At the r2SCAN on HSE06 geometries level, a defect pair of calcium substituting for aluminum and zinc substituting for aluminum in AlN (aluminum nitride) (charge 0, spin 1, about C1 symmetry) shows a total net spin on aluminum atoms of 0.00 electrons, a total net spin on calcium atoms of 0.08 electrons, a total net spin on nitrogen atoms of 1.89 electrons and a total net spin on zinc atoms of 0.04 electrons.
According to PBEsol on HSE06 geometries, Zn on Al's site next to interstitial H in alpha-Al2O3 in R-3c (charge +1, spin 1/2, about C1 symmetry) has a total net spin on aluminum atoms of -0.01 electrons, a total net spin on hydrogen atoms of 0.00 electrons, a total net spin on oxygen atoms of 0.98 electrons and a total net spin on zinc atoms of 0.03 electrons.